LaAg4Al2 (100) surface [No. 139], 10.4-Å-thick slab; MS-B86bl; work function Φ 3.68 eV